When PtHfO4 (P2/m) is calculated with HSE, the computed band-gap energy is 3.24 eV. We ran r²SCAN on Li2Ni9Si3O16 (Cm, #8) and found that its E_f is -1.82 eV atom⁻¹. We ran r²SCAN on the (221) Ba2Pd surface (Fd-3m, #227) and found that its surface energy γ is 0.42 J m⁻². When CuNi3O6 (Cmmm, #65) is calculated with r²SCAN, the net magnetic moment μ is 0.10 μB per atom. We ran HSE on Ba2IrH5 (P4/nmm, #129) and found that its computed min. direct gap is 0.79 eV. When Hf3TaC2N2 (R-3m) is calculated with r²SCAN, the net magnetic moment μ is 0.00 μB per atom. When the (110) surface of Cd3BeSe4 (P-43m) is calculated with r²SCAN+rVV10, the surface energy γ is 0.49 J m⁻². We ran Boltzmann equation in PET-MAD, on a structure that the potential relaxed and DFT didn't on BeOsMo3O8 (P63mc, #186) (temperature: 300) and found that its average lattice thermal conductivity at 300 K from the Boltzmann transport equation with a machine-learned potential is 10.91 W/(m·K), its maximum directional lattice thermal conductivity κ_lat at T = 300 K (BTE with MLIP force constants) is 11.80 W/(m·K), its min. principal κL (300 K, BTE, MLIP) is 9.15 W/(m·K), its lattice thermal conductivity anisotropy ratio κ_max/κ_min at 300 K (BTE, machine-learned potential) is 1.29, its average lattice thermal conductivity without isotope scattering at 300 K from the Boltzmann transport equation with a machine-learned interatomic potential is 11.25 W/(m·K) and its average phonon linewidth as a percentage of frequency at 300 K from a BTE calculation with a machine learning potential (MLP) is 0.72 %. When Y3GaTe6 (Cmc21) (temperature: 900, bands: hse06, carriers: holes, doping: 19) is calculated with strained cells' levels (r²SCAN, without spin-orbit coupling), the hole deformation potential is 2.6 eV. We ran HSE06 with spin-orbit coupling where it matters, over all directions on TmGaF6 (Fm-3m, #225) (remark: without spin-orbit coupling) and found that its electron band mass is 0.57 m₀. When Mg2IrTcO6 (P21/c, #14) is calculated with r²SCAN, the signed distance to the hull of all other phases (positive above) is 87 meV atom⁻¹ and the N(EF) is 0.20 per eV per atom. When cooperite (platinum(II) sulfide) (temperature: 300) is calculated with Boltzmann equation in the hybrid HSE06, the average κL at 300 K (HSE06, BTE) is 94.69 W/(m·K), the lattice contribution to the thermal conductivity at 300 K, minimized over direction (Boltzmann equation, HSE06 hybrid functional) is 89.49 W/(m·K), the anisotropy factor κ_lat(max)/κ_lat(min) at T = 300 K from the BTE with the HSE06 hybrid functional is 1.09, the phonon ⟨Γ/ω⟩ at 300 K (HSE06, BTE) is 0.16 % and the proportion of lattice thermal conductivity due to interband phonon tunnelling at 300 K (Boltzmann transport, HSE06) is 0.05 %.